DFT results

Mn6Ni16As7(111) slab in Fm-3m, #225 by r2SCAN => r²SCAN ΔE_ads(H) -0.829 eV, CO adsorption energy using the regularized-restored SCAN (r²SCAN) functional -1.44 eV, r²SCAN adsorption energy difference ΔE_H − ΔE_CO 0.61 eV
Cu3Ag(001) slab in P4/nmm, #129 by r2SCAN => r²SCAN ΔE_ads(H) 0.23 eV, CH3 adsorption energy using the regularized-restored SCAN (r²SCAN) functional 1.38 eV, r²SCAN adsorption energy difference ΔE_H − ΔE_CH3 -1.16 eV
Ba2Pd3 in Cmcm, (010) surface by r2SCAN => r²SCAN ΔE_ads(H) -0.52 eV, r²SCAN ΔE_ads(O) -0.40 eV, r2SCAN-calculated ΔΔE_ads(H − O) -0.13 eV
Zr2Ni6Cu in C2/m, (20-1) surface by r2SCAN => r²SCAN ΔE_ads(H) -1.01 eV